Computed values

Sr2CdGeN (No. 11) by HSE06 → calculated bandgap 0.00 eV
epsilon-Au3In, +2.25% biaxial strain in the (001) plane, other dimensions held by GGA-PBEsol → calculated bandgap 0.00 eV
Ta2FeSi2 (P4/mbm), at 4 GPa by AM05 → calculated bandgap 0.00 eV
CaYPt2Ga (No. 44) by HSE06 → calculated bandgap 0.00 eV
BiTe2Cl4 (P-1), on the lattice of BiTe2Br4 by LDA → calculated bandgap 1.06 eV
2H-WS2, +2.4% shear strain between [1-100] and [0001] by LDA → calculated bandgap 1.03 eV; vs experiment: unstrained WS2 (2H, P63/mmc): band gap = 1.4 eV (bulk, indirect)
Cr2MoAg12 (No. 87) by PBEsol+DMFT → calculated bandgap 0.00 eV
PbRuO3 (No. 11) by r²SCANh → calculated bandgap 1.10 eV
NpSi2 (No. 15), +4.5% biaxial strain in the (001) plane, other dimensions held by HSE06 → calculated bandgap 0.00 eV
Ti4AuC2As (No. 187), +3% uniaxial strain along [11-20] by SOGGA11 → calculated bandgap 0.00 eV
Y3Co2Sn3 (C2/m) by MS1 → calculated bandgap 0.00 eV
SnGe3O8 (C2/m), -1% uniaxial strain along [100] by GW (G₀W₀@PBE) → calculated bandgap 3.22 eV